Simulation summary

The (0001) facet of Pt2InSn2 in P63/mmc was studied in RPBE, where its energy of hydrogen adsorption with the revised Perdew–Burke–Ernzerhof (RPBE) functional equals 0.15 eV, its energy of sulfur adsorption with the revised Perdew–Burke–Ernzerhof (RPBE) functional equals -0.22 eV and its DFT-RPBE ΔΔE_ads(H − S) equals 0.36 eV.

Within RPBE, the (001) facet of Hf3Se2 in I4/mmm is found to have an energy of hydrogen adsorption with the revised Perdew–Burke–Ernzerhof (RPBE) functional of 0.74 eV, a ΔE_OOH* (RPBE) of 3.732 eV and a H adsorption energy minus OOH adsorption energy (RPBE) of -2.99 eV.

Within RPBE, the (710) surface of Cu9Au5 in C2/m is found to have an energy of hydrogen adsorption with the revised Perdew–Burke–Ernzerhof (RPBE) functional of -0.08 eV, a ΔE_OOH* (RPBE) of 3.575 eV and a H adsorption energy minus OOH adsorption energy (RPBE) of -3.66 eV.

Within RPBE, the (210) facet of Pd2Tl in Pnma is found to have an energy of hydrogen adsorption with the revised Perdew–Burke–Ernzerhof (RPBE) functional of -0.35 eV, a ΔE_OH* (RPBE) of 0.73 eV and a H adsorption energy minus OH adsorption energy (RPBE) of -1.09 eV.

The (010) facet of RuTaO4 in Cmmm (slab: large) was studied in RPBE, where its energy of hydrogen adsorption with the revised Perdew–Burke–Ernzerhof (RPBE) functional equals -0.287 eV.

Within RPBE, the (0001) facet of magnesium hafnate (MgHfO3) in R-3 is found to have an energy of hydrogen adsorption with the revised Perdew–Burke–Ernzerhof (RPBE) functional of 2.28 eV.

Within RPBE, the (311) facet of TaRuB in Pmma is found to have an energy of hydrogen adsorption with the revised Perdew–Burke–Ernzerhof (RPBE) functional of -0.81 eV, an energy of nitrogen adsorption with the revised Perdew–Burke–Ernzerhof (RPBE) functional of -1.56 eV and a DFT-RPBE ΔΔE_ads(H − N) of 0.751 eV.

Within RPBE, zinc-blende GeSi (remark: −0.63 eV on another face) is found to have an energy of hydrogen adsorption with the revised Perdew–Burke–Ernzerhof (RPBE) functional of -0.42 eV.

The (001) facet of SrCoB in P4/nmm was studied in RPBE, where its energy of hydrogen adsorption with the revised Perdew–Burke–Ernzerhof (RPBE) functional equals -0.62 eV.

Within RPBE, the (10-12) surface of TbCuGe in P63mc is found to have an energy of hydrogen adsorption with the revised Perdew–Burke–Ernzerhof (RPBE) functional of -0.89 eV.

Within RPBE, Hf2WSi2 in P4/mbm is found to have an energy of hydrogen adsorption with the revised Perdew–Burke–Ernzerhof (RPBE) functional of -1.06 eV.

The (11-22) surface of Nb2Mn3Al in P63/mmc was studied in RPBE, where its energy of hydrogen adsorption with the revised Perdew–Burke–Ernzerhof (RPBE) functional equals -0.85 eV, its energy of chlorine adsorption with the revised Perdew–Burke–Ernzerhof (RPBE) functional equals -2.00 eV and its DFT-RPBE ΔΔE_ads(H − Cl) equals 1.15 eV.